Dy3GaO6 in Cmc2_1 by r2SCAN meta-GGA → formation energy -3.49 eV atom⁻¹
ordered Ba0.25Sr1.75SiO4 in P1 by r2SCAN meta-GGA → shear modulus G 46 GPa, Young's modulus 118 GPa
Ag2BiZn2AlTe2O12 in I4_1/acd, temperature: 300 by Boltzmann equation in r2SCAN → avg. lattice thermal conductivity (LTC) at room temperature with the r2SCAN meta-GGA 1.7 W/(m·K), lattice thermal conductivity along the least conductive direction at room temperature (BTE, r2SCAN) 1.40 W/(m·K), r2SCAN Boltzmann-transport lattice thermal conductivity anisotropy (highest/lowest direction) at room temperature 1.31, r2SCAN average phonon linewidth-to-frequency ratio at room temperature 3.7 %, wave-like tunneling fraction of the lattice thermal conductivity at room temperature from the Boltzmann transport equation with r2SCAN 33.19 %
CuIn2AsS2 in I-4m2 by r2SCAN meta-GGA → bulk modulus 66 GPa
CoFeAu2O4 in P2/m, temperature: 300 by Boltzmann equation in the hybrid HSE06 (remark: without scattering by spins) → average lattice thermal conductivity at room temperature (HSE06) 24.5 W/(m·K), lattice contribution to the thermal conductivity at room temperature, minimized over direction (Boltzmann equation, HSE06 hybrid functional) 18.48 W/(m·K), ratio of largest to smallest principal lattice thermal conductivity at room temperature from the phonon Boltzmann equation at the HSE06 level 1.61
InSnS2 in R-3m, (01-12) surface by r2SCAN+rVV10 → surface energy γ 0.10 J m-2
L12 Fe3Pd in Pm-3m by r2SCAN meta-GGA → formation energy 0.02 eV atom⁻¹
SiB4O8 in Pba2 by r2SCAN meta-GGA → total magnetic moment per atom 0.00 μB/atom
CuIn in P6/mmm by r2SCAN+rVV10, from the Fermi surface → average unscreened plasma frequency 6.59 eV
Pd5SnTe2 in I4/mmm by r2SCAN+rVV10 → total magnetic moment per atom 0.00 μB/atom
KTmMo2O8 in Pbcn by HSE06 hybrid DFT → volume 15.6 A^3/atom
ScTi4C4O in P4/nmm by r2SCAN meta-GGA → shear modulus G 170 GPa, Young's modulus 409 GPa
Nb2Ni in I4/mcm, (100) surface, no spin by r2SCAN meta-GGA → workfunction 3.58 eV
CaTiSiF2 in P3m1, (01-12) surface by r2SCAN meta-GGA (remark: perhaps lowered by a distortion) → surface energy γ 0.60 J m-2
Li2InPO2N2 in Pmn21 by a calculation of effective masses (r2SCAN on HSE06's structure, without spin-orbit coupling) → conduction-band density of states effective mass 0.43 m_e, density of states effective mass of holes mdh 2.96 m_e, ⟨mh*⟩ 1.68 m_e, smallest vertical gap to the next band up among states near the conduction band edge 1.50 eV, electron effective mass in the lightest direction 0.26 m_e, heaviest principal electron mass 0.63 m_e
In2AlN3 in Cmc21 by r2SCANh → total magnetic moment per atom 0.00 μB/atom